Calculated properties

rev-vdW-DF2//r²SCAN+rVV10 run on W (110), bare, tricarbonyl(cycloheptatriene)molybdenum adsorbed on a full inhibitor layer of bis(dimethylamino)dimethylsilane (bound by SiMe2(NMe2)2 → SiC4H12N* + C2H6N*; 1.3 per nm²), less one molecule per cell,, 1.48 nm² periodic slab model (remark: not checked against measurements; the adsorbed molecule has taken so much charge that it has all but reacted) finished: adsorption energy of the intact molecule, negative when bound = -4.59 eV
HSE06-D3(BJ)//r²SCAN+rVV10 run on a-SiO2 with a surface OH coverage of 4.1 per nm², Mo(C6H6)2 adsorbed on a full inhibitor layer of acetic acid (bound by AcOH + OH* → C2H3O2* + H2O; 3.4 per nm²), less one molecule per cell,, 1.45 nm² periodic slab model (remark: not checked against measurements; a structure isn't fully relaxed; one patch of a glass that a learned potential made; the slab has a lower form) finished: adsorption energy of the intact molecule, negative when bound = -0.57 eV
rev-vdW-DF2//r²SCAN+rVV10 run on Ru (0001), bare, tetrakis(dimethylamido)hafnium adsorbed on a full inhibitor layer of 3-hexyne (bound by hexyne → C6H9* + ½ H2; 3.2 per nm²), less one molecule per cell,, 1.57 nm² periodic slab model (remark: not checked against measurements; a better pose may have been missed) finished: adsorption energy of the intact molecule, negative when bound = -0.58 eV
r²SCAN+rVV10 run on amorphous Al2O3 with 7.2 OH per nm², MoO2Cl2 adsorbed on a full inhibitor layer of pivalic acid (bound by tBuCOOH + OH* → C5H9O2* + H2O; 3.6 per nm²), 1.11 nm² cell (remark: not checked against measurements; one patch of a glass that a learned potential made; the slab has a lower form) finished: adsorption energy of the intact molecule, negative when bound = -0.33 eV
r²SCAN+rVV10 run on a-Si3N4 with an areal density of 4.3 per nm² for NH2 and 4.3 per nm² for NH, tris(dimethylamino)(methyl)silane adsorbed, 1.16 nm² periodic slab model (remark: not checked against measurements; one patch of a glass that a learned potential made; the slab has a lower form) finished: adsorption energy of the intact molecule, negative when bound = -0.81 eV
ωB97M-V//r²SCAN+rVV10 run on amorphous HfO2 with 6.7 OH per nm², HfCl4 adsorbed on a full inhibitor layer of butylamine (bound by BuNH2 + OH* → C4H10N* + H2O; 4.2 per nm²), 1.19 nm² cell (remark: not checked against measurements; it binds more strongly between the inhibitors; one patch of a glass that a learned potential made) finished: adsorption energy of the intact molecule, negative when bound = -0.99 eV